Compound, System, Method, Remark, Initial-state O 1s binding-energy shift (relative to its element's mean in the defect-free film) [eV], Initial-state O 1s binding-energy shift (relative to the same atom without the defect) [eV]
low-density a-InGaZnO₄ model with ρ = 4.75 g·cm⁻³, "O atom (bonded to 2 Ga and 1 Zn; 2.56 Å from the defect) at an O vacancy (charge +2; the missing O was bonded to 1 In, 1 Ga and 1 Zn; nearest metals In at 2.3 Å, Zn at 2.4 Å, Ga at 2.7 Å, Zn at 2.9 Å and Zn at 3.5 Å)", r2SCAN, "not checked against measurements; a learned potential made the glass; includes a lasting rearrangement of the glass; without the cell's charged background, about 0.2 eV higher per unit of positive charge; with the core hole its sign may differ", 0.67, 0.36